Computed values

r²SCAN predicts that Ag replacing Cu (AgCu) (site 2 of 3) in gamma-copper molybdate (sublattice concentration 1/6) has a lattice constant a of 6.336 Å, a lattice constant b of 8.073 Å, a lattice constant c of 9.854 Å, a mean distance from the doped site to its 5 nearest neighbours of 2.143 Å and a change in volume per atom of 2.908 %.
PBEsol gives As replacing O (As_O) in spinel Mg₂VO₄ (sublattice concentration 1/16) a lattice constant a of 8.484 Å, a mean distance from the doped site to its nearest neighbour of 2.101 Å and a change in volume per atom of 5.654 %.
r²SCAN predicts that Mo₃RuIrPt [Amm2, #38] has a lattice constant a of 8.943 Å, a lattice constant b of 2.763 Å and a lattice constant c of 14.44 Å.
r²SCAN gives Au₄In₂Sb [R-3m, #166] a lattice constant a of 3.747 Å, a lattice constant c of 38.28 Å, a density of 12.19 g/cm³, a mean distance to the nearest neighbour of 2.820 Å and a shortest distance between two atoms of 2.797 Å.
r²SCAN+D3(BJ) predicts that Nb substituting for Pt (site 1 of 2) in SnPt3Se8 [P-3m1] (1 in 9) has a lattice constant a of 3.730 Å, a lattice constant c of 22.66 Å, a mean distance from the doped site to its 6 nearest neighbours of 2.640 Å and a change in volume per atom of 1.781 %.
r²SCAN predicts that Si replacing As (SiAs) (site 3 of 3) in In₈As₇Sb [R3, #146] (sublattice concentration 1/14) has a lattice constant a of 10.70 Å, a lattice constant c of 12.90 Å, a mean distance from the doped site to its 4 nearest neighbours of 2.650 Å and a change in volume per atom of -0.637 %.
r²SCAN gives Au₂Sn₃ [P6₃/mmc, #194] a lattice constant a of 4.606 Å and a lattice constant c of 13.24 Å.
r²SCAN predicts that Mg substituting for W in Ba3W2O9 [R-3c] (1 in 4) has a lattice constant a of 10.31 Å, a lattice constant c of 13.63 Å, a mean distance from the doped site to its 3 nearest neighbours of 1.982 Å and a change in volume per atom of 0.360 %.
r²SCAN predicts that Sn substituting for Ga (site 3 of 3) in Ca2Zn3Ga4Si [C222] (1 in 12) has a lattice constant a of 5.902 Å, a lattice constant b of 5.894 Å, a lattice constant c of 10.98 Å, a mean distance from the doped site to its 5 nearest neighbours of 2.707 Å and a change in volume per atom of 2.578 %.
r²SCAN gives ZrNb₃V₈ [P3m1, #156] a lattice constant a of 5.119 Å and a lattice constant c of 8.139 Å.
r²SCAN gives Hf substituting for W (site 3 of 3) in Ti5W3C4 [R3m] (1 in 12) a lattice constant a of 3.044 Å, a lattice constant c of 57.99 Å, a mean distance from the doped site to its 3 nearest neighbours of 2.233 Å and a change in volume per atom of 0.938 %.
r²SCAN predicts that Ge replacing Ga (GeGa) (site 2 of 2) in In₂Ga₃Sb₅ [F222, #22] (sublattice concentration 1/9) has a lattice constant a of 6.321 Å, a lattice constant b of 6.321 Å, a lattice constant c of 31.64 Å, a mean distance from the doped site to its 4 nearest neighbours of 2.738 Å and a change in volume per atom of 0.943 %.
r²SCAN gives Sn replacing In (SnIn) in Ag₇In [Fm-3m, #225] (sublattice concentration 1/4) a lattice constant a of 8.296 Å, a mean distance from the doped site to its 12 nearest neighbours of 2.944 Å and a change in volume per atom of 0.273 %.
r²SCAN gives Fe replacing Ni (FeNi) in Ru₄NiAl₅ [P4/mmm, #123] (sublattice concentration 1/4) a lattice constant a of 2.992 Å, a lattice constant c of 14.58 Å, a mean distance from the doped site to its 14 nearest neighbours of 2.728 Å and a change in volume per atom of 0.429 %.
r²SCAN gives Ni₃InSnSe₂ [R-3m, #166] a lattice constant a of 5.442 Å and a lattice constant c of 13.98 Å.
r²SCAN predicts that Te substituting for P (3-fold site) in Sr3Ag2Zn2P4 [P-3m1] (1 in 12) has a lattice constant a of 4.350 Å, a lattice constant c of 15.35 Å, a mean distance from the doped site to its 3 nearest neighbours of 2.725 Å and a change in volume per atom of 2.640 %.